crystal	symmetry	system	functional	remark	result
LaAsO3	R3m	-	r2SCAN+D3(BJ)-ATM	without LO-TO splitting	top zone-centre optical mode 748 cm⁻¹
Ba3Sb2O8	R-3m	-1.2% biaxial strain in the (0001) plane	HSE	-	mean atomic volume 17.3 Å3/atom
CaPd2P4	I4/mmm	on the lattice of BaPd2P4	r²SCAN	-	mean nearest-neighbour (NN) spacing 2.415 Å; average nearest-neighbor distance at the 24-coordinate Ca site 3.665 Å
Rb2GaScO4	P2/m, no. 10	-	GGA-PBEsol	-	compression modulus 108 GPa
V3Se2	I4/mmm, no. 139	cell parameters taken from V3S2	rVV10	-	electronic DOS in a window of about ±0.2 eV centered on the Fermi energy 0.662 states/eV per atom
In2NP	Pmm2, no. 25	-	HSE	-	calculated VBM–CBM gap 0.00 eV
GaB2NSb2	P3m1, no. 156	-	PET-OMAD-S (machine-learned potential)	-	polycrystalline shear modulus in the Voigt-Reuss-Hill approximation 61.19 GPa; Hill-averaged Young's modulus 152.7 GPa; elastic stiffness constant C11 195.6 GPa; elastic stiffness constant C12 59.73 GPa; elastic stiffness constant C13 41.49 GPa; elastic stiffness constant C33 232.8 GPa
CoGa2Al6	P-62m	-	HSE	doubtful: it includes the strain energy of another functional's geometry	formation energy -0.12 eV per atom